DFT results

* C1 Pb1 Sn2 (Pmn2_1): HSE06 electronic density of states near the Fermi level (within about 0.4 eV) 0.346 states/eV per atom
* Co2 Ni1 W1 (P4/mmm): optB86b-vdW (remark: doubtful: the average over energy may be far from the value at the Fermi level itself, and can even change the other way) electronic density of states near the Fermi level (within about 0.4 eV) 0.857 states/eV per atom